a-InGaZnO (In:Ga:Zn = 3:2:1), O atom (of a hydroxyl; neighbours Ga at 2.10 Å (which has 5 O), In at 2.14 Å (5 O), In at 2.33 Å (6 O); H at 0.973 Å; 0.97 Å from the defect) at interstitial H (charge -1; as a hydroxyl; nearest metals Ga at 2.6 Å, In at 2.7 Å, In at 2.8 Å, In at 3.0 Å and In at 3.4 Å) | HSE06 ΔSCF on r²SCAN geometries (remark: a learned potential made the glass; it may ionize in a larger cell; metals trap two of the electrons, and in HSE06 such forms are almost never as stable as charge +1; without the cell's charged background, about 0.2 eV higher per unit of positive charge) | O 1s core-level shift (CLS) from the mean O binding energy in the pristine film 1.57 eV
(0001)-oriented wurtzite-phase ZnO, surface-hydroxylated to 5.6 bridging OH groups/nm², C atom (in C4H12InN2; bonded to 3 H and N; C-N 1.44 Å; one of 2 alike) of the adsorbed product of the step O-H* + In(NMe2)3 → O-In(NMe2)2* + HNMe2, coverage 0.92 × 10¹⁴ cm⁻² | r²SCAN ΔSCF on r²SCAN+rVV10 geometries (remark: its lab check passed, but had no case like this; the slab has an unscreened polarization field; the slab's own field lowers the top's lines by roughly 0.2 eV against the substrate's; the product may have lower forms) | C 1s BE (vs. E$_{vac}$ of the adsorbate-free surface, one-point calibration to experiment) 288.42 eV
thermal atomic layer deposition of molybdenum on Mo(111) from bis(cyclopentadienyl)molybdenum dihydride with HCOOH as the co-reactant, doses: 10 Pa for 2 s then 100 Pa for 10 s, with 5 s purges | a mean-field microkinetic model on optB88-vdW//rev-vdW-DF2 (worse than guessing on published processes) (remark: this model missed its lab check; the precursor already loosens a ligand as it lands; the model has no sink for the precursor's carbon, so any that stays limits growth; saturation is unsure, as dense layers rebuild the surface; self-limited growth, with solid MoC favoured) | net Mo gain per ALD cycle at a substrate temperature of 300 °C 0.67 atoms/nm² | net Mo gain per ALD cycle at a substrate temperature of 400 °C 0.46 atoms/nm²
ZnTe (F-43m), Cu on Zn's site, net spin 1 μB at charge 0 and 0 μB at charge -1 | HISS (remark: such values missed their lab check) | vertical emission energy for radiative capture of an electron by the defect in charge state 0 2.32 eV | vertical hole photoionization energy of the defect in charge state 0 0.30 eV
H interstitial near where HfO$_2$ meets the (0001) face of GaN, 0.1 Å inside GaN from interface 2, where its N face (000-1) meets HfO$_2$, charge +1 geometry bonded to 1 N, charge -1 geometry bonded to 3 Hf | TASK (remark: one site in one model; one charge is only metastable; the H stays a proton, with its electrons on the stack's own atoms; the same calculation in HSE06 missed its lab check) | (+1/0) charge transition level above the VBM of GaN 3.42 eV
diamond cubic silicon (Fd-3m, cubic), $\mathrm{Ga_{Si}}$–$\mathrm{Cr_{i}}$, charge 0, spin 5/2, about C3v symmetry, nucleus: Si with 3 Si at 2.34 to 2.39 Å, 1 Ga at 2.47 Å and 1 Cr at 2.74 Å, 2.74 Å from the atom with the most spin, mean of 3 alike | r²SCAN on HSE06 geometries | integrated spin magnetization in the atom's Voronoi volume 0.064 electrons
fluorine adatom on the aluminum-terminated Ni$_2$Al$_3$(10-11) surface | RPBE//rev-vdW-DF2 (remark: the same calculation in rev-vdW-DF2 missed its lab check on binding energies) | G$_{ads}$ (harmonic), 10 Pa, 200 °C -4.54 eV | G$_{ads}$ (harmonic), 10 Pa, 300 °C -4.33 eV | G$_{ads}$ (harmonic), 10 Pa, 400 °C -4.12 eV
the gas-phase dissociation Sn(dmae)2⁺ → Sn(dmae) + dmae⁺ (rearranged), dmae: 2-dimethylaminoethoxo | ωB97M-V//ωB97X-D3(BJ) (remark: not checked against measurements) | 0 K dissociation energy 1.89 eV
reaction Ni(Me-amd)2(g) + 2/5 (CH3)3CNH2(g) → Ni(s) + 16/5 CH3NHCHCH2(g) + 3/5 N2(g), Me-amd: N,N'-dimethylacetamidinate | optB88-vdW//rev-vdW-DF2 (remark: this method missed its lab check, putting depositions too far uphill) | reaction energy (electronic) 1.10 eV | reaction Gibbs energy at 200 °C with all gaseous species at partial pressures of 1 bar -0.78 eV | reaction Gibbs energy at 300 °C with all gaseous species at partial pressures of 1 bar -1.15 eV | reaction Gibbs energy at 400 °C with all gaseous species at partial pressures of 1 bar -1.52 eV
reaction of the F⁻ anion with the silicon nitride model compound Si(NH$_2$)$_2$(OH)-NHSiH$_3$ to break the Si–N bond under aqueous conditions, 2 added explicit waters, c(etchant) = 1 mol/L, along the associative path | LC-ωPBE-D3(BJ)/SMD//B3LYP-D4 (remark: this method missed its lab check; the change with temperature is unreliable; ωB97M-V's Si-N barriers are far below those from measured etch rates) | log10(k$_{Eyring}$/s⁻¹) per bond at 80 °C with 1 mol/L etchant 1.2
isolated Co adatom at the A step of stepped Rh(111) (square microfacet) | transition-state theory on r²SCAN+rVV10 with PBEsol's prefactor (remark: this method missed its lab check on barriers; the slab's magnetism may be an artefact) | hopping rate per path for step descent at 25 °C 47000 s⁻¹ | hopping rate per path for step descent at 100 °C 1.7e+06 s⁻¹ | hopping rate per path for step descent at 250 °C 1.1e+08 s⁻¹ | hopping rate per path for step descent at 400 °C 1e+09 s⁻¹
a-InGaZnO (In:Ga:Zn = 1:1:4), O atom (neighbours Zn at 1.92 Å (which has 4 O), Zn at 1.97 Å (4 O), Zn at 2.03 Å (3 O), Zn at 2.04 Å (4 O); 3.44 Å from the defect) at an O vacancy (charge 0; the missing O was bonded to 4 Zn; nearest metals Zn at 1.6 Å, Zn at 1.9 Å, Zn at 1.9 Å, Zn at 3.0 Å and In at 3.6 Å) | LAK with a full core hole on r²SCAN geometries (remark: such values missed their lab check; a learned potential made the glass) | O K-edge onset energy relative to that of the same atom in the defect-free cell -0.22 eV | shift in the center of gravity of the O K-edge absorption relative to the same atom without the defect -0.32 eV
WC (P-6m2), WC-type structure, under a constant hydrostatic pressure of 8 GPa, in tension along [0001], other stresses relaxed, stress and strain counted from the hydrostatic state | r2SCAN | frequency of the softest non-translational phonon mode in a small supercell under 10% tensile strain (negative values denote imaginary modes) 3.24 THz | frequency of the softest non-translational phonon mode in a small supercell under 12.5% tensile strain (negative values denote imaginary modes) 3.06 THz
amorphous In-Ga mixed oxide with a molar In-to-Ga ratio of 1:5, Ga atom (bonded to 4 O and 1 H; to 4 O without the defect; 1.81 Å from the defect) at an O vacancy holding two H (charge +2; as one H on metal and a hydroxyl; the missing O was bonded to 1 In and 2 Ga; nearest metals Ga at 1.8 Å, Ga at 1.9 Å, In at 2.3 Å, Ga at 3.1 Å and Ga at 3.3 Å) | LAK on r²SCAN geometries (remark: such values missed their lab check; a learned potential made the glass; the sign means little, as η is near 1) | C_Q(⁷¹Ga) 10.8 MHz
rhombohedral gallium oxide (Ga$_2$O$_3$) (R-3c, rhombohedral), corundum phase, under uniaxial tensile stress in the [10-10] direction | PBEsol | true stress σ at a tensile strain of 1% 2.71 GPa | true stress σ at a tensile strain of 2.5% 6.47 GPa | true stress σ at a tensile strain of 5% 11.7 GPa | true stress σ at a tensile strain of 7.5% 15.3 GPa | true stress σ at a tensile strain of 8.8% 16.1 GPa | true stress σ at a tensile strain of 10% 16.4 GPa
HfO2 (Pca21), Mg on Hf's site next to Ta on Hf's site, charge 0, spin 1/2, about C1 symmetry, nucleus: Mg with 7 O at 2.10 to 2.44 Å, part of the defect, 2.1 Å from the atom with the most spin | PBEsol on HSE06 geometries (remark: this charge is never the stable one; the electron may be partly the host's own; the isotropic part lacks core polarization) | ²⁵Mg Fermi contact term a$_{iso}$ 2.63 MHz | axial component b of the ²⁵Mg hyperfine tensor (A$_∥$ = A$_{iso}$ + 2b) -0.17 MHz